Calculated properties

The (110) surface of Ti3GeC [Cmcm] (12.1 Å film) was studied in LDA (remark: doubtful: it includes the strain energy of another functional's geometry), where its surface energy γ equals 2.88 J/m².
Within r2SCAN+SOC, a (010)-oriented surface of MgCd₂Te₃ (magnesium cadmium telluride) [Cc, monoclinic] (film thickness 20.6 Å) (remark: doubtful: it includes the strain energy of another functional's geometry) is found to have a surface energy γ of 0.32 J/m².